Relaxed structures from a DFT study of these cases:
- N on O's site with added F near the interface of amorphous SiO2 on amorphous InGaZnO4
- N on O's site near the interface of amorphous SiO2 on amorphous InGaZnO4

They can include metastable forms and reference structures, such as a clean host or a free molecule. Learned potentials proposed many of the starting structures, and made any amorphous part.

A periodic cell (FGa20In20NO149Si35Zn20, charge -2), relaxed in HSE06:
246
Lattice="11 0 0 0 11 0 0 0 26.3236" pbc="T T T"
O 7.641 9.922 0.14
Si 9.331 10.003 0.092
O 9.78 0.485 0.333
O 6.749 1.857 0.344
O 4.673 3.733 0.522
O 1.554 7.473 0.53
Zn 8.887 2.088 0.582
Zn 0.462 5.756 0.639
Ga 6.309 0.13 0.694
O 2.205 2.49 0.713
O 2.21 10.48 0.792
In 5.402 5.758 0.925
O 9.555 6.006 0.994
O 6.671 7.401 1.121
O 9.988 8.991 1.193
In 8.641 7.522 1.923
Zn 2.971 3.852 2.028
Ga 0.936 8.618 1.992
In 1.956 0.979 2.204
O 9.063 3.154 2.152
O 1.062 4.689 2.216
O 6.095 10.707 2.433
O 4.317 5.341 2.659
O 2.734 8.395 2.839
Zn 4.673 9.316 2.756
Ga 10.686 3.556 2.876
O 5.998 2.757 3.087
O 10.972 7.401 3.127
O 0.796 10.193 3.103
O 0.431 1.93 3.254
O 3.565 10.873 3.308
O 3.124 2.468 3.441
Zn 7.896 2.436 3.489
O 8.193 8.479 3.669
Ga 5.578 4.416 3.752
Zn 3.669 6.923 3.765
Zn 7.442 10.226 3.839
O 7.032 5.519 3.919
In 5.082 1.139 3.988
Zn 0.775 5.828 4.044
O 8.626 0.717 4.203
O 5.169 8.111 4.233
Ga 2.291 9.816 4.158
O 10.332 4.46 4.481
In 10.699 0.527 4.629
Zn 6.853 7.313 4.848
In 9.961 8.086 4.84
O 2.465 6.075 4.993
Ga 2.613 2.158 5.211
O 6.146 10.765 5.197
O 1.815 0.487 5.357
O 7.375 2.949 5.399
O 4.786 4.461 5.405
In 8.295 4.858 5.537
O 2.728 8.937 5.67
O 10.669 9.751 5.722
O 8.578 6.897 5.825
O 4.333 1.842 5.873
Zn 5.043 9.258 5.971
O 0.26 6.908 6.101
O 1.903 3.548 6.212
In 8.053 1.147 6.338
O 10.218 1.765 6.286
Zn 10.918 3.59 6.256
Ga 3.246 4.91 6.346
Ga 1.994 7.449 6.511
Ga 5.679 3.335 6.64
O 6.199 7.881 6.952
O 9.596 4.701 7.233
In 2.052 10.408 7.25
O 6.819 4.665 7.331
O 8.246 10.354 7.351
O 6.208 1.673 7.492
O 3.265 6.399 7.46
Ga 10.118 6.513 7.551
Zn 10.125 9.707 7.617
O 4.229 10.092 7.564
Ga 4.526 0.897 7.666
O 4.043 3.836 7.883
Ga 7.555 8.72 7.882
O 2.748 1.278 8.036
O 1.587 8.516 8.071
O 9.268 8.018 8.227
Zn 10.459 1.61 8.35
Zn 5.297 6.769 8.307
O 8.561 2.131 8.365
O 0.379 10.901 8.456
Ga 2.445 2.977 8.564
Ga 7.997 3.931 8.557
O 0.608 3.194 8.843
O 0.462 6.044 8.8
Ga 6.862 1.395 9.286
In 2.221 7.054 9.479
O 5.053 0.721 9.576
O 4.247 7.785 9.643
O 6.874 9.077 9.57
Ga 10.747 4.616 9.728
O 8.913 4.998 9.747
O 6.635 3.206 9.771
Zn 4.887 4.183 9.802
In 4.795 9.696 9.903
O 6.03 5.878 10.062
Zn 0.994 9.898 10.164
O 3.184 3.099 10.304
O 7.651 0.654 10.749
O 3.315 5.698 10.671
O 2.876 10.342 10.838
In 8.418 9.637 10.857
O 10.306 10.5 10.876
Ga 7.782 5.882 11.089
O 1.338 8.151 11.121
In 3.382 1.29 11.283
O 9.676 2.554 11.339
Ga 4.795 6.774 11.335
O 0.343 4.995 11.432
Zn 2.211 4.338 11.536
O 9.002 7.343 11.47
In 7.556 2.579 11.709
Ga 10.591 1.071 11.867
O 1.327 1.689 12.029
O 5.442 2.079 12.053
O 4.674 8.67 12.1
F 6.569 7.044 12.177
In 0.072 6.974 12.333
N 7.761 4.537 12.428
Zn 9.857 4.098 12.618
O 7.511 9.602 12.724
In 2.675 8.967 12.784
O 4.536 5.782 13.088
Zn 8.403 7.936 13.338
O 9.954 0.168 13.429
O 3.523 1.206 13.439
O 2.143 6.92 13.404
O 2.429 4.251 13.475
Si 5.106 1.601 13.584
O 10.27 8.486 13.612
Ga 5.753 9.283 13.573
Zn 7.909 0.239 13.692
O 10.072 5.754 13.769
O 1.332 10.106 13.815
O 5.911 0.198 13.863
In 6.23 4.551 13.859
Si 3.099 5.69 13.891
O 8.164 2.102 14.034
In 1.758 2.276 14.033
O 10.712 2.884 14.068
Si 10.779 9.929 14.122
O 5.382 2.825 14.558
O 6.87 8.102 14.627
O 4.089 9.215 14.606
Si 9.39 2.617 14.963
Si 9.704 5.537 15.316
O 6.291 5.632 15.542
O 3.368 5.728 15.496
O 8.99 4.092 15.56
O 10.295 10.055 15.688
O 8.697 6.709 15.811
Si 7.081 6.973 15.786
O 1.995 2.117 16.02
Si 4.02 9.742 16.137
O 9.715 1.603 16.194
O 0.075 5.602 16.166
O 5.343 10.622 16.407
O 2.723 10.615 16.522
Si 9.488 0.065 16.642
O 7.883 10.817 16.58
O 4.462 3.812 16.994
Si 3.62 5.174 16.986
Si 2.437 1.096 17.142
O 6.62 7.592 17.204
O 4.12 8.53 17.198
Si 6.497 0.224 17.316
O 6.307 1.829 17.418
O 2.15 4.939 17.664
Si 0.634 5.488 17.65
Si 4.967 2.604 17.909
Si 5.19 7.585 17.943
O 3.765 1.535 17.986
O 4.449 6.16 17.979
O 9.967 10.8 18.158
O 1.302 0.988 18.294
O 0.623 6.986 18.29
O 10.642 4.55 18.533
O 6.427 10.609 18.821
Si 10.933 0.724 19.059
O 10.079 2.073 19.328
O 5.353 3.175 19.384
O 5.62 8.139 19.421
Si 1.186 7.38 19.732
O 2.616 8.137 19.658
Si 10.36 3.581 19.783
Si 5.827 9.66 19.967
O 0.253 0.013 20.468
O 3.119 3.956 20.497
O 0.172 8.375 20.505
O 4.32 10.033 20.457
O 1.391 6.027 20.578
O 0.656 3.521 20.732
Si 4.709 3.863 20.669
O 9.126 4.122 20.704
O 5.209 5.391 20.871
Si 3.325 8.855 20.93
Si 1.784 4.572 21.123
Si 0.587 9.71 21.336
O 6.734 9.781 21.289
O 4.036 7.687 21.816
O 2.146 9.585 21.757
O 5.038 2.996 21.989
Si 4.995 6.419 22.095
Si 8.847 3.941 22.284
O 6.476 6.929 22.43
O 7.597 2.963 22.523
O 1.915 4.745 22.714
O 10.795 9.793 22.717
O 8.891 7.997 22.826
Si 6.752 10.336 22.822
O 6.084 0.808 22.916
Si 6.15 2.408 22.99
O 10.186 3.421 23.012
O 8.527 5.373 23.017
Si 7.849 6.843 23.226
O 8.328 10.56 23.165
O 4.371 5.561 23.344
Si 9.425 9.415 23.429
O 6.086 9.311 23.845
Si 2.923 5.067 23.916
O 5.818 2.91 24.489
Si 10.595 3.433 24.585
O 2.375 6.35 24.745
O 0.766 2.35 24.82
O 2.982 3.694 24.777
O 7.591 6.884 24.828
O 9.714 9.299 25
O 3.022 0.927 25.069
O 2.846 9.077 25.079
O 10.916 4.919 25.183
O 9.165 3.153 25.326
Si 2.277 2.359 25.427
In 8.722 5.239 25.653
Si 2.759 7.58 25.734
In 6.195 8.42 25.654
Si 3.204 10.487 25.86
Si 5.983 3.193 26.074
O 4.31 7.268 26.209
O 6.906 4.527 26.319
O 4.812 10.304 26.272

A periodic cell (Ga20In20NO149Si35Zn20, charge +7), relaxed in r2SCAN:
245
Lattice="11 0 0 0 11 0 0 0 26.3236" pbc="T T T"
Si 9.39 9.996 0.093
O 6.768 1.799 0.309
Zn 8.802 2.019 0.322
Zn 0.621 5.652 0.286
O 7.742 9.971 0.298
O 4.625 10.164 0.313
O 9.954 0.476 0.51
O 1.673 7.324 0.476
Ga 6.253 0.068 0.581
O 2.058 2.311 0.575
O 4.704 3.595 0.606
O 1.933 10.187 0.671
In 5.504 5.698 0.942
O 9.735 5.891 0.937
O 6.724 7.412 1.138
O 10.14 8.959 1.107
In 0.863 0.816 1.415
Ga 0.996 8.615 1.699
O 9.197 3.182 1.85
Zn 3.052 3.538 1.837
In 8.759 7.455 1.751
O 1.256 4.662 2.011
O 6.086 10.89 2.411
Zn 4.669 9.376 2.463
Ga 10.785 3.66 2.611
O 4.332 5.334 2.656
O 2.794 8.399 2.685
O 0.76 10.285 3.022
O 0.493 2.024 3.086
Zn 8.031 2.462 3.091
O 0.115 7.523 3.1
O 8.369 8.628 3.444
O 6.263 2.812 3.506
Zn 1.125 5.964 3.461
Zn 7.625 10.363 3.461
O 3.417 2.619 3.569
O 7.085 5.537 3.572
Zn 3.738 6.928 3.63
Ga 5.563 4.484 3.749
In 5.069 1.189 3.885
Ga 2.276 9.697 3.93
O 5.241 8.117 4.027
O 3.855 10.542 3.971
O 8.751 0.972 4.111
O 10.45 4.566 4.243
In 10.793 0.572 4.434
Zn 6.971 7.431 4.4
In 10.056 8.165 4.808
In 8.512 5.038 5.007
O 2.458 6.145 4.971
O 6.468 10.891 5.116
Ga 2.646 2.286 5.178
O 4.975 4.593 5.502
O 1.587 9.041 5.479
Zn 5.229 9.421 5.483
O 1.494 0.936 5.603
O 8.475 6.994 5.556
O 9.87 10.082 5.748
O 4.379 1.808 5.971
Zn 0.42 4.735 5.953
O 7.41 3.501 6.126
In 8.131 0.459 6.159
O 0.13 6.774 6.237
O 2.018 3.692 6.411
Ga 3.437 5.113 6.365
Ga 1.831 7.488 6.473
Ga 5.573 3.185 6.636
O 3.995 9.98 6.906
O 9.708 4.76 7.005
O 6.231 8.236 6.977
In 1.967 10.482 7.1
O 9.406 1.669 7.338
Ga 8.717 3.309 7.396
O 3.298 6.653 7.394
Ga 4.594 0.652 7.581
Zn 10.114 9.684 7.682
O 6.228 1.729 7.795
O 4.12 3.89 7.834
Ga 10.091 6.444 7.87
Zn 4.564 8.183 7.876
O 9.28 8.044 8.107
O 1.643 8.537 8.097
O 8.095 10.442 8.068
Ga 7.5 8.627 8.184
O 2.921 1.179 8.327
Ga 2.295 2.942 8.348
O 0.441 10.776 8.444
O 6.679 4.848 8.638
O 0.706 5.859 8.727
O 5.474 10.608 8.942
Zn 10.515 1.343 8.983
O 0.432 3.065 9.005
Ga 7.013 0.586 9.098
O 8.039 3.241 9.225
N 6.966 3.914 9.373
In 2.229 7.122 9.521
Zn 4.41 4.426 9.638
O 9.194 5.689 9.659
Ga 10.812 4.654 9.828
O 4.279 8.011 9.806
O 7.347 8.434 10.046
O 2.905 3.239 10.188
Zn 0.911 9.824 10.161
O 6.201 3.531 10.29
In 4.633 9.938 10.63
O 10.328 0.005 10.665
O 3.486 5.76 10.651
Ga 8.071 6.804 10.678
O 7.601 0.572 10.823
O 2.608 10.379 11.121
In 2.808 1.429 11.172
O 1.25 8.146 11.153
O 4.907 0.947 11.405
Ga 4.786 6.95 11.404
O 0.476 5.102 11.482
O 6.499 6.08 11.532
In 8.627 9.795 11.455
O 9.582 2.743 11.604
Zn 2.322 4.451 11.659
O 9.117 7.723 11.898
Ga 10.604 1.197 12.086
O 1.158 2.098 12.214
In 7.734 2.164 12.153
O 4.72 8.67 12.302
In 0.101 7.029 12.534
Zn 10.562 3.986 12.816
O 5.933 2.891 12.863
Si 5.025 1.482 12.968
O 4.302 6.017 13.119
In 2.579 9.09 13.061
O 9.803 10.973 13.227
O 3.521 1.863 13.293
O 7.518 9.659 13.323
In 6.043 4.961 13.353
O 2.252 4.448 13.615
O 2.017 7.104 13.62
O 9.948 5.628 13.691
O 5.744 0.348 13.836
Ga 5.706 9.232 13.845
O 1.29 10.481 13.844
Zn 8.536 8.043 13.922
O 10.468 8.504 13.953
Si 2.962 5.854 14.094
Si 10.786 10.062 14.233
O 8.203 2.025 14.252
In 1.826 2.398 14.34
O 10.726 2.716 14.283
O 6.524 7.642 14.467
Zn 7.585 0.22 14.584
O 4.012 9.284 14.706
Si 9.388 2.646 15.22
O 6.513 5.138 15.254
Si 9.699 5.563 15.312
O 3.45 5.81 15.613
O 8.599 6.758 15.593
O 9.017 4.147 15.653
Si 6.931 6.626 15.693
O 10.302 10.335 15.741
O 0.073 5.766 16.093
O 2.01 2.112 16.258
Si 4.016 9.699 16.316
O 5.446 10.47 16.424
O 9.637 1.731 16.503
O 7.881 10.858 16.561
O 2.758 10.604 16.682
Si 9.497 0.161 16.859
O 4.411 3.737 16.929
Si 3.55 5.096 17.097
O 6.471 7.132 17.114
O 4.147 8.404 17.236
Si 6.477 0.196 17.433
Si 2.44 1.059 17.377
O 6.252 1.791 17.386
O 2.036 4.841 17.588
Si 0.574 5.531 17.633
Si 4.957 2.614 17.972
Si 5.156 7.416 18.035
O 3.79 1.512 18.161
O 4.335 6.036 18.154
O 0.654 6.998 18.294
O 9.906 10.778 18.337
O 1.259 0.904 18.44
O 10.512 4.574 18.381
O 6.529 10.567 18.898
Si 10.878 0.756 19.239
O 10.011 2.112 19.325
O 5.413 3.297 19.352
O 5.776 8.065 19.378
Si 10.328 3.643 19.699
O 2.66 8.066 19.684
Si 1.174 7.416 19.762
Si 5.888 9.569 20.02
O 3.188 4.226 20.386
O 0.199 8.509 20.441
O 4.361 9.959 20.366
O 0.713 3.564 20.517
Si 4.755 3.986 20.65
O 9.122 4.233 20.622
O 0.193 0.133 20.671
O 1.26 6.094 20.68
O 5.41 5.449 20.935
Si 3.352 8.833 20.94
Si 1.781 4.619 21.055
O 6.698 9.633 21.404
Si 0.634 9.761 21.384
O 2.206 9.624 21.748
O 4.948 3.036 21.947
O 4.094 7.697 21.855
Si 8.827 3.957 22.179
Si 5.046 6.429 22.165
O 7.532 3.045 22.429
O 1.914 4.572 22.668
O 6.445 6.996 22.733
O 6.084 0.843 22.778
O 10.181 3.334 22.819
O 8.909 8.025 22.83
O 10.893 9.744 22.798
Si 6.107 2.439 22.891
Si 6.772 10.389 22.851
O 8.58 5.355 23.033
O 8.366 10.608 23.114
O 4.366 5.487 23.328
Si 7.941 6.832 23.268
Si 9.454 9.455 23.384
Si 2.948 4.889 23.841
O 6.107 9.603 24.109
O 5.788 2.857 24.445
Si 10.604 3.267 24.368
O 0.754 2.15 24.641
O 3.034 3.501 24.712
O 2.381 6.107 24.784
O 7.812 6.873 24.912
O 2.947 8.892 25.02
O 9.706 9.406 24.982
O 3 0.715 25.082
O 9.151 2.998 25.106
O 10.94 4.722 25.051
Si 2.261 2.188 25.264
In 8.803 5.093 25.587
Si 2.869 7.384 25.649
In 6.296 8.248 25.562
Si 3.128 10.282 25.853
Si 5.969 3.136 26.008
O 4.427 7.11 26.119
O 6.927 4.45 26.286

A periodic cell (Ga20In20NO149Si35Zn20, charge +5), relaxed in r2SCAN:
245
Lattice="11 0 0 0 11 0 0 0 26.3236" pbc="T T T"
Si 9.505 10.015 0.146
Zn 9.043 2.006 0.318
O 7.863 10.12 0.329
Zn 0.549 5.73 0.433
O 10.211 0.461 0.483
O 6.915 1.93 0.503
Ga 6.371 0.187 0.612
O 2.019 2.518 0.601
O 1.551 7.484 0.556
O 4.744 3.618 0.672
O 9.643 5.966 0.921
In 5.436 5.791 0.958
O 2.744 10.622 1.028
O 6.683 7.486 1.122
O 10.092 8.943 1.221
In 1.117 0.821 1.491
O 9.214 3.209 1.828
Zn 3.012 3.675 1.92
In 8.664 7.442 1.86
Ga 0.821 8.468 2.029
O 1.163 4.772 2.153
O 5.863 10.785 2.335
Ga 10.766 3.643 2.648
Zn 4.431 9.357 2.571
O 4.256 5.344 2.669
Zn 7.924 2.436 2.913
O 2.599 8.395 2.886
O 0.714 10.259 3.003
O 0.519 2.024 3.108
O 10.851 7.403 3.249
Zn 7.45 10.257 3.371
O 3.371 2.57 3.537
O 6.216 2.809 3.531
O 8.167 8.527 3.56
O 6.999 5.508 3.663
Zn 3.575 6.887 3.721
O 8.627 0.809 3.753
Ga 5.47 4.469 3.793
In 5.018 1.179 3.879
Zn 0.801 5.847 3.892
O 5.099 8.072 4.09
Ga 2.157 9.819 4.114
O 3.806 10.526 4.095
O 10.351 4.423 4.344
In 10.653 0.646 4.415
Zn 6.79 7.346 4.6
In 9.82 8.149 4.949
In 8.406 4.926 5.125
O 2.333 6.142 5.057
O 6.392 10.9 5.072
Ga 2.614 2.196 5.154
O 1.522 0.746 5.45
O 4.776 4.562 5.517
Zn 5.109 9.461 5.505
O 1.532 9.058 5.627
O 8.323 6.874 5.71
O 9.803 10.117 5.694
In 8.129 0.537 5.936
O 4.301 1.758 5.978
Zn 10.963 3.594 6.085
O 9.628 2.032 6.219
O 10.968 6.889 6.232
O 1.875 3.505 6.349
O 7.239 3.492 6.25
Ga 3.197 5.074 6.383
Ga 1.659 7.496 6.583
Ga 5.407 3.187 6.681
O 6.164 8.247 6.917
O 3.911 9.959 7.001
O 9.596 4.637 7.113
In 1.873 10.527 7.208
O 3.146 6.668 7.442
Ga 8.57 3.134 7.502
Ga 4.58 0.606 7.653
Zn 10.015 9.789 7.685
O 3.872 3.917 7.845
Ga 9.978 6.421 7.775
Zn 4.51 8.124 7.841
O 5.99 1.847 7.914
O 8.072 10.517 7.853
O 9.218 8.084 8.083
Ga 7.435 8.709 8.117
O 1.52 8.632 8.277
O 2.893 1.129 8.408
Ga 2.296 2.904 8.42
O 0.272 10.952 8.484
O 6.245 5.035 8.688
O 0.628 5.945 8.695
O 8.602 2.012 8.915
O 5.649 10.574 8.888
Ga 7.155 0.748 9.009
O 0.474 3.08 8.997
N 7.02 4.174 9.137
Zn 10.387 1.425 9.363
In 2.218 7.091 9.545
O 9.131 5.618 9.64
Zn 4.481 4.404 9.65
Ga 10.804 4.683 9.752
O 4.295 7.976 9.781
O 7.324 8.4 9.989
Zn 0.926 9.754 10.096
O 6.55 3.584 10.162
O 2.991 3.191 10.258
Ga 8.047 6.757 10.633
In 4.755 9.907 10.557
O 3.482 5.742 10.661
O 7.521 0.435 10.831
O 10.371 10.787 10.915
O 2.671 10.301 11.041
In 2.843 1.348 11.163
O 1.295 8.099 11.223
O 4.92 0.895 11.376
O 0.488 5.07 11.43
Ga 4.79 6.933 11.39
In 8.567 9.685 11.35
O 9.738 2.57 11.526
O 6.496 6.077 11.534
Zn 2.345 4.423 11.646
In 7.763 2.258 11.767
O 9.114 7.637 11.867
Ga 10.64 1.04 12.298
O 1.216 1.931 12.271
O 4.766 8.658 12.263
In 0.102 6.984 12.547
O 5.996 2.862 12.703
Zn 10.59 3.924 12.725
Si 5.106 1.454 12.917
In 2.59 9.034 12.95
O 4.328 6 13.135
O 7.547 9.598 13.22
O 3.625 1.86 13.317
In 6.05 4.879 13.285
O 9.811 0.01 13.583
O 2.282 4.418 13.601
O 9.977 5.551 13.677
O 2.026 7.067 13.652
O 5.844 0.336 13.795
Ga 5.731 9.277 13.812
Zn 8.513 8.005 13.88
O 1.295 10.356 13.854
O 8.246 2.157 14.049
O 10.434 8.435 13.98
Si 2.984 5.824 14.094
O 10.794 2.747 14.241
Zn 7.788 0.274 14.322
In 1.897 2.383 14.324
Si 10.828 9.951 14.375
O 6.522 7.711 14.543
O 4.004 9.307 14.63
Si 9.409 2.639 15.104
O 6.514 5.128 15.178
Si 9.709 5.521 15.294
O 3.448 5.747 15.625
O 8.598 6.708 15.554
O 9.058 4.103 15.68
Si 6.931 6.599 15.667
O 10.445 10.145 15.934
O 0.065 5.772 16.103
O 2.027 2.053 16.244
Si 4.029 9.684 16.238
O 9.685 1.646 16.332
O 5.428 10.504 16.332
O 7.907 10.856 16.412
O 2.759 10.537 16.692
Si 9.511 0.116 16.815
O 4.413 3.727 17.017
Si 3.533 5.078 17.124
O 6.494 6.981 17.14
O 4.238 8.374 17.125
Si 6.513 0.196 17.291
Si 2.437 0.999 17.368
O 6.252 1.787 17.355
O 2.013 4.812 17.604
Si 0.58 5.57 17.636
Si 4.956 2.559 18.007
Si 5.176 7.39 18.003
O 3.783 1.456 18.161
O 4.274 6.061 18.176
O 0.75 7.059 18.24
O 1.236 0.842 18.421
O 9.791 10.881 18.36
O 10.494 4.698 18.457
O 6.603 10.53 18.739
Si 10.85 0.785 19.232
O 10.083 2.2 19.328
O 5.795 8.08 19.331
O 5.411 3.167 19.43
O 2.753 8.246 19.575
Si 10.307 3.733 19.749
Si 1.323 7.485 19.685
Si 6 9.598 19.924
O 0.309 8.496 20.438
O 4.508 10.045 20.362
O 3.147 3.947 20.467
O 1.571 6.149 20.546
O 0.643 3.723 20.633
O 0.139 0.124 20.661
Si 4.732 3.864 20.717
O 9.06 4.252 20.667
O 5.233 5.396 20.901
Si 3.442 8.947 20.875
Si 1.845 4.662 21.08
O 6.915 9.737 21.234
Si 0.689 9.78 21.367
O 2.284 9.747 21.663
O 4.128 7.765 21.774
O 5.019 3.013 22.066
Si 5.056 6.475 22.087
Si 8.833 4.007 22.244
O 6.555 6.957 22.406
O 7.586 3.045 22.544
O 1.976 4.788 22.69
O 6.201 0.795 22.839
O 0.004 9.69 22.81
Si 6.933 10.352 22.751
O 10.222 3.453 22.858
O 8.992 8.015 22.877
Si 6.178 2.392 22.998
O 8.576 5.396 23.109
O 8.511 10.611 23.096
Si 7.904 6.897 23.24
O 4.424 5.672 23.383
Si 9.563 9.436 23.426
O 6.318 9.316 23.808
Si 2.968 5.147 23.895
Si 10.657 3.419 24.405
O 0.838 2.333 24.616
O 5.86 2.757 24.57
O 3.051 3.779 24.802
O 2.384 6.402 24.771
O 7.631 6.924 24.857
O 9.8 9.396 25.031
O 3.074 0.969 25.079
O 9.216 3.09 25.145
O 10.963 4.875 25.092
O 2.844 9.159 25.181
Si 2.31 2.417 25.307
In 8.76 5.202 25.548
In 6.23 8.409 25.59
Si 2.773 7.626 25.763
Si 3.386 10.557 25.856
O 5.021 10.329 26.049
Si 6.037 3.186 26.11
O 6.905 4.566 26.29
O 4.314 7.327 26.288

A periodic cell (Ga20In20NO149Si35Zn20, charge +6, net moment 1 μB), relaxed in r2SCAN:
245
Lattice="11 0 0 0 11 0 0 0 26.3236" pbc="T T T"
Si 9.378 10.043 0.087
O 6.76 1.844 0.318
Zn 8.793 2.067 0.335
Zn 0.621 5.689 0.289
O 7.728 10.022 0.296
O 4.606 10.214 0.306
O 9.945 0.522 0.505
O 1.667 7.368 0.486
Ga 6.235 0.115 0.582
O 2.031 2.355 0.591
O 4.687 3.634 0.604
O 1.914 10.241 0.691
O 9.736 5.934 0.932
In 5.506 5.739 0.953
O 6.761 7.427 1.125
O 10.136 9.007 1.096
In 0.839 0.864 1.46
Ga 0.982 8.663 1.712
In 8.789 7.491 1.791
O 9.182 3.243 1.85
Zn 3.041 3.587 1.854
O 1.248 4.72 2.018
O 6.046 10.939 2.403
Zn 4.617 9.446 2.464
Ga 10.77 3.723 2.615
O 4.33 5.375 2.661
O 2.743 8.466 2.707
O 0.458 2.087 3.117
Zn 8.009 2.516 3.089
O 0.065 7.579 3.099
O 0.716 10.355 3.065
O 8.358 8.685 3.448
Zn 7.601 10.412 3.436
O 6.239 2.872 3.494
Zn 1.085 6.022 3.49
O 3.377 2.627 3.56
O 7.084 5.599 3.583
Zn 3.713 6.979 3.613
Ga 5.566 4.548 3.776
In 5.044 1.245 3.886
O 5.224 8.163 3.98
Ga 2.229 9.761 3.966
O 3.816 10.594 3.981
O 8.705 1.004 4.074
O 10.45 4.654 4.231
Zn 6.957 7.499 4.405
In 10.749 0.668 4.5
In 10.048 8.249 4.841
In 8.519 5.119 5.021
O 2.446 6.244 4.956
O 6.422 10.915 5.076
Ga 2.633 2.342 5.197
Zn 5.183 9.452 5.447
O 4.938 4.646 5.513
O 1.548 9.117 5.526
O 8.461 7.074 5.564
O 1.46 1.009 5.673
O 9.841 10.155 5.773
O 4.373 1.866 5.968
Zn 0.423 4.761 5.963
In 8.05 0.519 6.142
O 7.348 3.638 6.13
O 0.126 6.827 6.23
O 2.058 3.781 6.349
Ga 3.401 5.188 6.342
Ga 1.801 7.564 6.516
Ga 5.553 3.249 6.669
O 6.235 8.289 6.919
O 3.982 9.985 6.898
O 9.495 1.831 6.971
O 9.713 4.805 6.978
In 1.959 10.533 7.172
Ga 8.649 3.388 7.382
O 3.281 6.724 7.383
Ga 4.632 0.643 7.536
O 6.319 1.66 7.64
Zn 10.08 9.802 7.735
O 4.143 3.94 7.9
Ga 10.1 6.485 7.873
Zn 4.605 8.206 7.878
O 8.105 10.482 8.041
O 9.314 8.105 8.074
Ga 7.527 8.626 8.12
O 1.621 8.619 8.172
O 2.975 1.197 8.293
Zn 10.786 1.633 8.385
Ga 2.521 2.992 8.458
O 0.396 10.893 8.531
O 0.747 5.945 8.699
O 0.655 3.196 8.93
O 6.678 4.891 8.888
O 5.473 10.662 8.953
Ga 7.031 0.624 9.095
O 8.163 3.155 9.171
N 6.942 3.704 9.318
In 2.299 7.124 9.53
O 9.263 5.676 9.584
Zn 4.651 4.398 9.76
Ga 10.889 4.707 9.783
O 4.32 7.999 9.793
O 7.324 8.304 9.959
Zn 0.923 9.743 10.208
O 3.086 3.165 10.305
O 6.346 3.319 10.442
O 3.543 5.731 10.635
Ga 8.012 6.637 10.615
In 4.654 9.914 10.636
O 7.634 0.503 10.793
O 10.342 10.544 10.983
O 2.623 10.327 11.097
O 1.335 8.042 11.211
In 2.825 1.366 11.305
In 8.528 9.594 11.328
Ga 4.802 6.921 11.445
O 4.935 0.836 11.528
O 0.521 5.025 11.466
O 9.609 2.569 11.581
O 6.476 6.013 11.576
Zn 2.395 4.439 11.658
O 9.062 7.527 11.859
In 7.661 2.221 11.992
Ga 10.54 1 12.117
O 1.105 1.934 12.259
O 4.729 8.636 12.311
In 0.075 6.955 12.535
Zn 10.553 3.865 12.733
O 5.87 2.804 12.955
Si 5.038 1.371 13.092
O 4.301 5.987 13.148
In 2.565 8.99 13.056
O 7.522 9.597 13.182
O 3.507 1.655 13.423
In 6.009 4.854 13.381
O 9.805 0.083 13.577
O 2.321 4.348 13.607
O 9.958 5.52 13.676
O 1.981 7.01 13.666
Zn 8.499 7.973 13.846
O 10.406 8.474 13.886
Ga 5.715 9.259 13.866
O 1.29 10.358 13.885
O 5.823 0.268 13.951
Si 2.957 5.781 14.111
O 8.185 2.129 14.158
O 10.754 2.803 14.33
Si 10.791 9.983 14.333
Zn 7.813 0.211 14.386
In 1.787 2.321 14.363
O 6.545 7.707 14.54
O 3.99 9.237 14.701
Si 9.375 2.633 15.179
O 6.486 5.157 15.261
Si 9.701 5.495 15.296
O 3.444 5.737 15.631
O 8.615 6.71 15.558
O 9.007 4.106 15.725
Si 6.953 6.626 15.703
O 10.384 10.115 15.894
O 0.079 5.731 16.076
O 1.999 2.028 16.283
Si 3.995 9.619 16.314
O 9.65 1.611 16.384
O 5.412 10.394 16.444
O 7.88 10.794 16.475
O 2.739 10.509 16.727
Si 9.49 0.066 16.837
O 4.386 3.663 16.949
Si 3.551 5.038 17.113
O 6.518 7.084 17.153
O 4.15 8.304 17.207
Si 6.494 0.131 17.37
Si 2.422 0.974 17.399
O 6.233 1.724 17.378
O 2.032 4.821 17.617
Si 0.574 5.526 17.615
Si 4.939 2.534 17.981
Si 5.174 7.356 18.031
O 3.767 1.441 18.19
O 4.364 5.967 18.162
O 0.658 7.003 18.26
O 10.505 4.601 18.395
O 9.812 10.791 18.366
O 1.231 0.812 18.457
O 6.575 10.508 18.848
Si 10.831 0.74 19.233
O 10.018 2.13 19.295
O 5.391 3.232 19.363
O 5.76 8.031 19.383
O 2.659 8.082 19.644
Si 10.318 3.654 19.694
Si 1.178 7.425 19.724
Si 5.903 9.551 19.98
O 4.378 9.963 20.325
O 3.167 4.194 20.389
O 0.201 8.513 20.414
O 0.685 3.582 20.542
Si 4.737 3.957 20.641
O 9.098 4.223 20.615
O 0.12 0.133 20.685
O 1.278 6.108 20.651
O 5.382 5.427 20.917
Si 3.354 8.849 20.895
Si 1.771 4.632 21.05
O 6.699 9.642 21.376
Si 0.625 9.764 21.364
O 2.207 9.655 21.693
O 4.076 7.702 21.82
O 4.931 3.033 21.96
Si 5.032 6.434 22.13
Si 8.811 3.967 22.174
O 7.518 3.058 22.443
O 1.905 4.619 22.667
O 6.442 7.003 22.668
O 6.088 0.846 22.782
O 10.165 3.354 22.825
O 8.901 8.039 22.823
O 10.913 9.71 22.798
Si 6.784 10.393 22.821
Si 6.095 2.443 22.898
O 8.572 5.374 23.011
O 8.382 10.623 23.063
Si 7.923 6.846 23.238
O 4.361 5.514 23.321
Si 9.458 9.467 23.368
Si 2.941 4.93 23.841
O 6.137 9.595 24.081
Si 10.588 3.31 24.373
O 5.768 2.862 24.452
O 0.735 2.193 24.652
O 3.011 3.544 24.72
O 2.387 6.152 24.79
O 7.78 6.884 24.88
O 10.93 4.768 25.046
O 2.925 8.939 25.033
O 9.679 9.449 24.973
O 2.975 0.762 25.093
O 9.137 3.047 25.117
Si 2.237 2.234 25.281
In 8.789 5.14 25.592
In 6.316 8.285 25.574
Si 2.865 7.43 25.663
Si 3.102 10.33 25.865
Si 5.952 3.172 26.009
O 4.424 7.165 26.14
O 6.91 4.487 26.275
